Calculated properties

Task: estimate the rev-vdW-DF2 result for the reaction Rh(hfac)* → Rh* + hfac* on Rh(111) (hfac: hexafluoroacetylacetonate) (remark: this method puts whole depositions too far uphill).
Answer: reaction energy E_rxn, non-interacting separate adsorbates 0.09 eV

Task: estimate the rev-vdW-DF2 on r2SCAN+rVV10 geometries result for the reaction Si-O + H2 → Si-H + H-O of one molecule with one Si-O bond in amorphous silicon oxycarbide with 9% C and no H (modelled as Si42C10O64) (mean over 3 typical bonds) (remark: the same calculation in r2SCAN+rVV10 missed its lab check on reaction energies; the glass is a bond-switching model; at some sites the attacked bond doesn't fully break).
Answer: reaction energy relative to the gas-phase molecule and the pristine glass (negative = exothermic) 1.57 eV

Task: estimate the r2SCAN+rVV10//rev-vdW-DF2 result for the reaction MoCp2* → Mo(Cp)* + (Cp)* on Mo(321) (remark: this method puts whole depositions too far uphill).
Answer: reaction energy E_rxn, non-interacting separate adsorbates -0.46 eV

Q: What does r2SCAN+rVV10 give for the reaction WCl5 → WCl4* + Cl* at a full inhibitor layer of bis(dimethylamino)dimethylsilane (bound by SiMe2(NMe2)2 → SiC4H12N* + C2H6N*; 1.3 per nm²), less one molecule per cell, on bare W(110) (1.48 nm² cell) (remark: not checked against measurements; other bonds change too)?
A: The E(adsorbed products) − E(separated reactants) is -7.48 eV.

Task: estimate the rev-vdW-DF2//r2SCAN+rVV10 result for the reaction RuO4 → RuO3* + O* at a full inhibitor layer of butylamine (bound by BuNH2 → C4H10N* + ½ H2; 2.5 per nm²) on bare (0001) face of ruthenium (in-plane cell area 1.57 nm²) (remark: not checked against measurements; its electronic state is in doubt).
Answer: E(adsorbed products) − E(separated reactants) -4.33 eV

Q: What does RPBE//rev-vdW-DF2 give for the reaction ScHBr2* + H* → ScBr2* + H2* on Al/Sc-terminated Al3Sc(111) (remark: this method puts whole depositions too far uphill)?
A: The reaction energy E_rxn, non-interacting separate adsorbates is 0.37 eV.

Task: estimate the ωB97M-V//r2SCAN+rVV10 result for the reaction Ru(EtCp)* + H2 → RuH* + EtCpH on methylated amorphous SiO2 (a model of SiOCH), with 2.8 Si-CH3 and 1.4 OH per nm², carrying the product of O-H* + Ru(EtCp)(dmpd) → O-Ru(EtCp)* + Hdmpd (in-plane cell area 1.45 nm²) (remark: not checked against measurements; one patch of a glass that a learned potential made; the precursor's own reaction is doubtful; the slab may have a lower form).
Answer: reaction energy from the separated reactants to the separated products, with the surface annealed 2.87 eV

Task: estimate the optB88-vdW//r2SCAN+rVV10 result for the reaction OH* + Hthd → thd* + H2O (Hthd = 2,2,6,6-tetramethyl-3,5-heptanedione (enol)) on a-HfO2 (6.7 OH/nm²) (in-plane cell area 2.39 nm²) (remark: not checked against measurements; one patch of a glass that a learned potential made; other bonds change too).
Answer: overall energy change of reaction from isolated reactants to isolated products -0.64 eV and product desorption energy 0.91 eV

Q: What does rev-vdW-DF2 give for CH3C(CH2)NCCH2* → CH3C(CH)NCCH2* + H* on the Si-terminated CoSi2(111) surface (remark: not checked against measurements)?
A: The reaction energy E_rxn, non-interacting separate adsorbates is -0.21 eV.

Task: estimate the r2SCAN+rVV10 result for the etch step *CuCl + *Cl → CuCl2(g) (the Cu is an adatom, and takes Cl from the terrace) on Cu(100) whose terrace holds 3.9 Cl atoms per nm² (1.01 nm² slab cell) (remark: not checked against measurements; the open-shell product is less sure).
Answer: reaction energy to the separated products 3.72 eV and desorption energy (E_des) of the gas-phase product 3.80 eV

Task: estimate the r2SCAN+rVV10//rev-vdW-DF2 result for the reaction H2O* + O* → 2 OH* on Si-terminated hexagonal MoSi2(10-11) (remark: not checked against measurements).
Answer: reaction energy E_rxn, non-interacting separate adsorbates -1.06 eV

Q: What does rev-vdW-DF2//r2SCAN+rVV10 give for the reaction [C4H10O3P]* + Ru(tmm)(CO)3 → [C4H10O3P]Ru(tmm)(CO)2* + CO (Ru(tmm)(CO)3 = tricarbonyl(trimethylenemethane)ruthenium) at a full inhibitor layer of butylphosphonic acid (bound by BuPO3H2 + OH* → PC4H10O3* + H2O; 1.4 per nm²) on amorphous WO3, OH coverage 4.1 nm⁻² (native WOx model) (in-plane cell area 1.46 nm²) (remark: not checked against measurements; may be too low, as electrons probably enter the slab's coarsely sampled conduction band; one patch of a glass that a learned potential made)?
A: The E(adsorbed products) − E(separated reactants) is 1.07 eV.